Computed values

formula & symmetry & case & functional & remark & result \\
\hline
Cu₃AuAg₆ & C2 & - & PBEsol & - & E_f 0.1 eV per atom \\
Ti2Ag & I4/mmm & Sb substituting for Ti, 1 in 18 & r2SCAN & - & substitution energy -0.5 eV \\
NbPd & P4/mmm & - & r2SCAN & - & mean atomic volume 16 Å^3/atom \\
Mn4FePtNi4 & P4mm & (110) surface, 6.1 Å film & HSE06 & doubtful: it includes the strain energy of another functional's geometry & surface energy per unit area 1.8 J/m2 \\